## V₅Ti in Cmmm, (100) slab, 4.3 Å thick
DFT-r2SCAN results
work function: 4.39 eV